DFT results

orthorhombic Pd8Bi2Se in Immm, orthorhombic by r²SCAN → dNN(Pd–Se) 2.44 angstrom, dNN(Pd–Bi) 2.80 angstrom, distance between nearest palladium atoms 2.82 angstrom
monoclinic Nb2W3B2 in C2/m, monoclinic by r²SCAN → distance between nearest boron atoms 1.81 angstrom, dNN(W–B) 2.31 angstrom, dNN(Nb–B) 2.43 angstrom
cubic Ni5S8 in F-43m, cubic by r²SCAN → dNN(Ni–S) 2.18 angstrom
orthorhombic Cu2AuSn in Ama2, orthorhombic by r²SCAN → distance between nearest copper atoms 2.55 angstrom, dNN(Cu–Sn) 2.67 angstrom, dNN(Cu–Au) 2.69 angstrom